DFT (r2SCAN) run on B₆TeO₁₂ in R3̄, No. 148 finished: density = 2.38 g/cm^3, decomposition energy ΔEd (compound minus competing phases) = 58 meV per atom, cohesive energy Ec = 6.01 eV/atom